Simulation summary

DFT (r2SCAN) gives the (0 1 0) facet of Al4NbNi2Ta [Cm, monoclinic] (5.6 Å film) a work function Φ of 4.36 eV.
WC predicts that the (11-20) surface of Ge2Te3 [R-3m] (4.1 Å film) has a work function Φ of 4.99 eV.
DFT (PBEsol) predicts that the (1 0 0) facet of AgMgSr6 [I4/mmm, tetragonal] (11.4 Å film) has a work function Φ of 2.68 eV.
DFT (LDA) predicts that the (110) surface of Pt4Ni4Ga [I4/mmm] (11.1 Å film) (remark: doubtful) has a work function Φ of 5.45 eV.